Calculated properties

* ZrTi3O8 (C222), -2.4% uniaxial strain along [001], other dimensions held: PET-OMat-S (machine-learned potential) strain energy 6.317 meV per atom, σ (uniaxial, tension positive) -6.940 GPa